We ran ωB97M-V/SMD//B3LYP-D4 with no outer waters on the aqueous species Ru(C2HO4)(H2O)5²⁺ (octahedral, doublet, ligand bound by 1 carboxyl O, protonated at carboxyl O; ligand, in any protonation state: oxalate) and found that its WBI(Ru–O_carboxyl) is 0.43, its minimum Ru–water Wiberg bond order is 0.33 and its maximum Ru–OH₂ Wiberg bond index is 0.43.
We ran ωB97M-V/SMD//B3LYP-D4 with no outer waters on the [Ru(C8H5O4)(OH)(H2O)4]⁺ cation in water (octahedral, doublet, ligand bound by 1 carboxyl O, protonated at carboxyl O; ligand, in any protonation state: phthalate) and found that its WBI(Ru–O_carboxyl) is 0.44, its Ru–OH Wiberg bond index is 0.76, its minimum Ru–water Wiberg bond order is 0.27 and its maximum Ru–OH₂ Wiberg bond index is 0.35.